{"formula": "bare, unpassivated NiSi(010) (space group No. 62, Pnma setting, b shortest)", "case": "surface Ni atom (bonded to 4 Si, and to Sn of the adsorbate; 0.1 Å above the adsorbate-free surface's top heavy atom) beside reacted Sn(NMe2)4 (split into C6H18N3Sn (on Ni and Si) and C2H6N (on Si)), coverage = 0.44/nm2", "xc": "PBEsol ΔSCF on r2SCAN+rVV10 geometries", "remark": "its lab check passed, but had no case like this; the thin slab distorts; the surface is metastable, as it has a lower form; other products may be lower", "Ni 2p3/2 relative binding energy (substrate line set to zero) [eV]": -0.51}